Computed values

Formula & Space group & Functional & Mean atomic volume [Å3/atom] \\
\hline
Cd4HgTe5 & Imm2 & Stillinger-Weber (force field) & 33.9 \\